Calculated properties

Within DFT (LDA), Hf3ZrN2Te2 (P3m1) is found to have a theoretical band gap E_g of 0.00 eV.